Calculated properties

PBE+U predicts that calcium vanadium tantalum oxide (Ca2VTaO6) [P2_1/m, No. 11] has a lattice constant a of 5.478 Å, a lattice constant b of 7.797 Å, a lattice constant c of 5.661 Å and a β of the conventional cell of 90.20 °.
PBEsol predicts that S2Se5Sn7 [R-3m, No. 166] has a formation energy of -0.50 eV per atom.